When LiV2O5 [#62] is calculated with r²SCAN+U, the modulus of rigidity (G) is 36 GPa and the Young's modulus is 93 GPa. We ran r²SCAN0 on Ca11La3Sm2O14 [P4/mmm] and found that its average volume per atom is 16 Å^3/atom. When La2PtO5 [#14] is calculated with r2SCAN, the average volume per atom is 14 Å^3/atom. When CuZnO2 [C2/m] is calculated with r²SCAN+U, the mass per unit volume is 6.72 g/cm3 and the formation energy with respect to competing phases is 78 meV atom⁻¹.